Computed values

## Al vacancy near the interface of SiO2 on the polar faces of Al0.25Ga0.75N, 5.8 Å from interface 1 toward the Al0.25Ga0.75N bulk, metal-polar (0001) Al0.25Ga0.75N/SiO2 boundary, bonds to 4 N
r2SCAN meta-GGA results
remark: one site in one model; the same calculation in HSE06 missed its lab check
Et − Ev (0/-1), Al0.25Ga0.75N: 1.09 eV

## Ga vacancy near the interface of Si3N4 on the polar faces of Al0.25Ga0.75N, 3.2 Å from interface 1 toward the Al0.25Ga0.75N bulk, metal-polar (0001) Al0.25Ga0.75N/Si3N4 boundary, bonds to 4 N
r2SCAN meta-GGA results
remark: one site in one model; a metastable level in HSE06; the defect moves or rebonds away from this site; includes a wider rearrangement of the stack; the same calculation in HSE06 missed its lab check
Et − Ev (+3/+2), Al0.25Ga0.75N: 0.51 eV